Calculated properties

Within HSE06 on r2SCAN geometries, an In atom (bonded to 6 O; 3.48 Å from the defect) at interstitial H (charge -1; as H on metal; nearest metals Zn at 1.8 Å, In at 1.9 Å, Zn at 3.0 Å, Zn at 3.1 Å and In at 3.2 Å) in amorphous In-Ga-Zn oxide (In:Ga:Zn = 4:2:3) (remark: such values missed their lab check, which had only other elements; a learned potential made the glass; usually not the lowest form at this charge) is found to have a quadrupole coupling C_Q of ¹¹⁵In of 179 MHz.
Within r2SCAN, an O atom (of a hydroxyl; neighbours Zn at 1.99 Å (which has 4 O), In at 2.16 Å (6 O), Ga at 2.30 Å (5 O); H at 0.973 Å; 0.97 Å from the defect) at interstitial H (charge +1; as a hydroxyl; nearest metals Zn at 2.5 Å, In at 2.7 Å, Ga at 2.8 Å, Ga at 3.0 Å and In at 3.1 Å) in amorphous In-Ga-Zn-O (In:Ga:Zn = 3:1:2) (remark: such values missed their lab check; a learned potential made the glass; the structure isn't a minimum in HSE06) is found to have a quadrupole coupling C_Q of ¹⁷O of -5.94 MHz and a field-gradient asymmetry η of 0.56.
Within PBEsol, a perovskite SrTiO3 supercell of 4 formula units with 1 Ti replaced by Zn and 1 O removed (most stable configuration found, fully relaxed, monoclinic Cm, pseudocubic a ≤ b ≤ c) (remark: not checked against measurements; the cell is polar, so this may be a frozen ferroelectric's response; omits the quantum motion that keeps real SrTiO3 non-polar; includes local shifts around the defects) is found to have an ionic polarization from formal charges of 20.1 μC/cm².
The reaction O-AlMeCl* + H2O + H2O → O-AlCl(OH)* + CH4 + H2O (co-reactant's ligand exchange; following O-H* + AlMe2Cl → O-AlMeCl* + CH4; the grafted Al is bonded to one O and one OH of the surface) on hydroxylated (101) surface of α-cristobalite SiO2, 4.9 OH nm⁻², all single silanols (periodic surface cell, 1.63 nm²) was studied in transition-state theory on HSE06-D3(BJ)//r2SCAN+rVV10 (remark: r2SCAN+rVV10 missed its lab check on barriers), where its log10 of the rate constant of crossing the barrier in s⁻¹ (from the adsorbed state, 100 °C) equals -1.2, its log10 of the rate constant of crossing the barrier in s⁻¹ (from the adsorbed state, 200 °C) equals 1.6, its log10 of the rate constant of crossing the barrier in s⁻¹ (from the adsorbed state, 300 °C) equals 3.4 and its log10 of the rate constant of crossing the barrier in s⁻¹ (from the adsorbed state, 400 °C) equals 4.7.
gaseous RuCl2Br2⁻ (quartet, anion of: dibromodichlororuthenium) was studied in PBE0-D3(BJ)//ωB97X-D3(BJ), where its electronic energy of the sextet relative to the quartet equals 0.07 eV and its electronic energy of the doublet relative to the quartet equals 0.42 eV.
Within ωB97M-V//ωB97X-D3(BJ), the gas-phase dissociative ionization e⁻ + MoCl3(NCMe) → MoCl3⁺ + MeCN + 2 e⁻ (NCMe: acetonitrile) (remark: not checked against measurements) is found to have a thermochemical threshold energy at 0 K of 9.87 eV.
the gas-phase silylation Si(CH3)3(N(CH3)2) + Si2H6 → CH3N(CH3)Si(CH3)2SiH3 + SiH3CH3 was studied in CCSD(T)//ωB97X-D3(BJ) (remark: not checked against measurements), where its reaction enthalpy at 298 K equals 10.3 kJ/mol.
Within r2SCAN, a free-standing 0.46 nm thick (111) film of Mo3Al in Pm-3n (7 atomic layers, both faces Al-terminated, 300 K, current along [10-1]) (remark: not checked against measurements) is found to have a ballistic conductance per width of 2.40 G₀/nm, a ballistic conductance per cross-sectional area of 0.400 ×10¹⁵ S/m², a ratio to the bulk's ballistic conductance per area of 0.805 and a ratio to the bulk's conductivity (at the same constant relaxation time) of 0.314.
polar orthorhombic (Pca21) HfO2 with Gd on 3.12% of the cation sites and Nb on 3.12% of the cation sites (stress-free, one quasi-random Hf30GdNbO64 cell) was studied in LDA (remark: not checked against measurements), where its Hill bulk modulus equals 234 GPa and its Hill shear modulus equals 117 GPa.
Within r2SCAN+rVV10, gadolinium-doped tetragonal Hf0.5Zr0.5O2 (space group P42/nmc) with Gd on 6.25% of its cation sites and compensating vacancies on 1.56% of its O sites (epitaxially strained to the (001) plane of the polar phase at 0% biaxial strain, in its own lowest-energy orientation, single Hf15Zr15Gd2O63 SQS) (remark: not checked against measurements) is found to have a shortest edge of the pseudocubic cell of 5.058 Å, a middle edge of the pseudocubic cell of 5.098 Å and a longest edge of the pseudocubic cell of 5.269 Å.
Within ωB97M-V/SMD//B3LYP-D4, the aqueous oxidation of the Si-Ge bond of SiH2(GeH3)-GeH3 (a cluster model of SiGe) by H2SO5 (3 further explicit waters, etchant at 1 mol/L, its parts already together, one-step oxidation) (remark: this method missed its lab check; ωB97M-V's barriers for Ge and SiGe are far above those from measured etch rates) is found to have a Gibbs energy barrier at 25 °C (largest rise from the reactants or any minimum reached first) of 136.8 kJ/mol and a log10 of the Eyring rate per bond in s⁻¹ (25 °C, 1 mol/L of preassociated etchant) of -11.2.
Within transition-state theory on PBEsol, a lone Cu adatom on the Cr-alloyed Ru(0001) surface, with Cr in 25% of top-layer sites (remark: not checked against measurements; the added element's arrangement is assumed) is found to have a rate per path of hopping in the easiest direction (25 °C) of 5.5e+09 s⁻¹, a rate per path of hopping in the easiest direction (100 °C) of 1.8e+10 s⁻¹ and a rate per path of hopping in the easiest direction (250 °C) of 6.9e+10 s⁻¹.
Within HSE06-D3//r2SCAN+rVV10, ZrCl4 adsorbed on chlorinated rutile TiO2(110), with 2.6 terminal Cl and 2.6 bridging Cl per nm² (coverage 0.87 per nm², intact) (remark: not checked against measurements; depends on the slab's thickness) is found to have an adsorption energy (negative if bound) of -1.34 eV.
the gas-phase dissociation IrCp(CO)(PF3)⁺ → IrCp(PF3)⁺ + CO was studied in ωB97M-V//ωB97X-D3(BJ) (remark: not checked against measurements; far from the other functionals), where its dissociation energy at 0 K equals 2.43 eV.
BuNH2 adsorbed on bare Cu(111) (not dissociated, surface concentration 1.14E14 cm-2) was studied in vdW-DF2 (remark: the same calculation in r2SCAN+rVV10 missed its lab check), where its adsorption energy (negative if bound) equals -0.77 eV.
orthorhombic YPtGe in Pnma (at the r2SCAN equilibrium geometry, lattice constants ordered b < a < c) was studied in LAK, where its mean Fermi velocity equals 6.11 ×10⁵ m/s.
Within LAK on r2SCAN geometries, an O atom (bonded to 2 In and 1 Zn; 2.85 Å from the defect) at an O vacancy (charge 0; the missing O was bonded to 1 In and 2 Zn; nearest metals In at 2.0 Å, Zn at 2.2 Å, Zn at 2.6 Å, Ga at 3.1 Å and Ga at 3.3 Å) in low-density non-crystalline InGaZnO4 (mass density 4.75 g/cm³) (remark: such values missed their lab check; a learned potential made the glass; includes a lasting rearrangement of the glass) is found to have a quadrupole coupling C_Q of ¹⁷O of 4.41 MHz.
One Ne atom in amorphous Si3N4 (at one cell's lowest site, centred 2.7 Å from the nearest atom of the undisturbed glass, closest contact Ne to N 2.72 Å, at rest) was studied in r2SCAN+rVV10 (remark: a learned potential made the glass), where its Bader charge of Ne equals -0.04 e, its largest displacement of an atom of the glass equals 0.03 Å and its strain energy of the glass equals 0.01 eV.
Mo(NH3)(CO)5* → Mo(NH3)(CO)4* + CO* on the Mo/N-terminated β-Mo2N(001) surface was studied in optB88-vdW//rev-vdW-DF2 (remark: the same calculation in rev-vdW-DF2 missed its lab check; an earlier saddle may be higher; the saddle is mainly another motion than the bond's breaking), where its activation barrier from the adsorbed reactant equals 0.52 eV.
Within r2SCAN+rVV10//rev-vdW-DF2, the reaction SiCl3* → SiCl2* + Cl* on Ni/Si-terminated NiSi(111) (remark: not checked against measurements) is found to have a reaction energy (each species adsorbed separately) of -0.70 eV.
Within rev-vdW-DF2//r2SCAN+rVV10, the reaction S-H* + SiMe3(NMe2) → S-SiMe3* + HNMe2 (first ligand exchange) on zinc-blende ZnS(110), with one H2S for each top Zn, a third of them split into SH and H (periodic surface cell, 1.22 nm²) (remark: r2SCAN+rVV10 missed its lab check on barriers; a barrierless path may exist; a higher saddle may lie on the way; a lower path may exist; the reference surface relaxed to a lower form; the saddle covers only a later part of the step) is found to have an activation barrier (from the start of the path) of 2.70 eV, a transition-state energy (relative to the separated reactants) of 1.83 eV, a reverse barrier (from the adsorbed products) of 0.96 eV and an overall barrier (largest rise from any state to a later one, desorption included) of 2.70 eV.
HCl adsorbed on Si(111), with one H on each top Si atom (coverage 0.87 per nm², intact) was studied in CCSD(T)-corrected RPA+rSE//r2SCAN+rVV10 (remark: not checked against measurements), where its adsorption energy (negative if bound) equals -0.11 eV.
Within rev-vdW-DF2, a cluster of 4 Fe atoms on a MoS2 monolayer (best structure from the search, no reaction with the substrate) (remark: the same calculation in r2SCAN+rVV10 missed its lab check) is found to have a binding energy per atom against isolated adatoms (positive if bound) of 0.77 eV, an energy per atom relative to the bulk metal of 1.98 eV and a binding energy per atom against free atoms (positive if bound) of 3.06 eV.
the gas-phase dissociation Se(NH2)⁻ → Se⁻ + NH2 was studied in ωB97M-V//ωB97X-D3(BJ) (remark: not checked against measurements), where its dissociation energy at 0 K equals 2.08 eV.
the reaction of aqueous NH3 with Si(SiH3)3-H (a cluster model of silicon) that breaks the Si-H bond (direct reaction in 1 M etchant without forming an adduct, 3 extra explicit solvent waters) was studied in PBE0-D3(BJ)/SMD//B3LYP-D4 (remark: this method missed its lab check; the change with temperature is unreliable), where its log10 of the Eyring rate per bond in s⁻¹ (80 °C, 1 mol/L of etchant) equals -11.4.
Within PBEsol, TiO2 (rutile) ((110) film strained 25% of the way to the lattice of MoO2, space group Imma, the ideal rutile cell's axes a ≤ b) (remark: not checked against measurements) is found to have a lattice constant a of 4.632 Å, a lattice constant b of 4.632 Å, a lattice constant c of 2.898 Å, a volume per formula unit of 31.08 Å³ and a largest deviation of a cell angle from 90° of 0.6 degrees.
the gas-phase reaction SiH3Cl + HF → SiH2FCl + H2 was studied in transition-state theory on ωB97M(2)//PBE0-D3(BJ) (remark: not checked against measurements; the barrier from the reactants' complex may be much higher), where its log10 of the rate per molecule in s⁻¹ under 100 Pa of the co-reactant (200 °C) equals -10.1, its log10 of the rate per molecule in s⁻¹ under 100 Pa of the co-reactant (300 °C) equals -7.8 and its log10 of the rate per molecule in s⁻¹ under 100 Pa of the co-reactant (400 °C) equals -6.1.
A vacant Sn lattice site in rutile SnO2 (direction-averaged, q = -4, n_def = 1e20 cm⁻³, carrier-phonon scattering not included) was studied in HSE06 (partly with r2SCAN force constants) + T-matrix and Boltzmann transport (remark: the same calculation in r2SCAN missed its lab check on dopants that give free carriers; the defect's scattering is probably a little low; the change in the bonds probably reaches beyond the atoms calculated; a lower structure may have been missed; this charge state may not be the stable one), where its lattice thermal conductivity at 200 K equals 33.4 W/(m K), its lattice thermal conductivity at 400 K equals 20.0 W/(m K) and its lattice thermal conductivity at 600 K equals 14.6 W/(m K).
an isolated system of one neutral krypton atom and one neutral zirconium atom (putative electronic ground state) was studied in scalar-relativistic r2SCAN, where its highest occupied orbital energy (0.3 Å apart) equals -3.82 eV, its highest occupied orbital energy (0.35 Å apart) equals -6.05 eV, its highest occupied orbital energy (0.4 Å apart) equals -5.69 eV, its highest occupied orbital energy (0.45 Å apart) equals -5.19 eV, its highest occupied orbital energy (0.5 Å apart) equals -3.95 eV and its highest occupied orbital energy (0.6 Å apart) equals -3.62 eV.
Indium incorporated on the aluminum sublattice (In_Al) in wurtzite AlN (electrically neutral, 1x10^20 defects/cc) was studied in r2SCAN + T-matrix and Boltzmann transport (remark: this method missed its lab check), where its mean phonon-defect scattering rate (2 THz) equals 2.4 ns⁻¹, its mean phonon-defect scattering rate (3 THz) equals 41 ns⁻¹, its mean phonon-defect scattering rate (4 THz) equals 520 ns⁻¹, its mean phonon-defect scattering rate (6 THz) equals 82 ns⁻¹, its mean phonon-defect scattering rate (8 THz) equals 69 ns⁻¹ and its mean phonon-defect scattering rate (12 THz) equals 74 ns⁻¹.
Within rev-vdW-DF2, Rh(acac)(CO) adsorbed on Si-terminated MnP-type RhSi(011) (axes b < a < c) (acac: acetylacetonate) is found to have a net Bader charge on the adsorbate of -1.02 e, a work function change on adsorption (one adsorbate per 1.58 nm²) of -0.54 eV and a highest harmonic wavenumber of the adsorbate of 3110 cm-1.
Within ωB97X-D3(BJ), the gas-phase oxidative addition MoCp2 + SiH4 → MoH(SiH3)Cp2 is found to have a Hirshfeld charge on the Mo in the first reactant of 0.36 e, a Si-H distance (reacting bond in the second reactant) of 1.48 Å, a Si-H Mayer bond order (reacting bond in the second reactant) of 0.96 and a Hirshfeld charge on the Si in the second reactant of 0.29 e.